DFT results

crystal  symmetry  method  result
C₁₄H₁₂O₂  P1̄  r2SCAN+rVV10  average Bader charge of C 0.12 e; average Bader charge of H 0.06 e; average Bader charge of O -1.21 e
La2CoNiSi4  Amm2  r2SCAN  average Bader charge of La 1.48 e; average Bader charge of Co -0.68 e; average Bader charge of Ni -0.72 e; average Bader charge of Si -0.39 e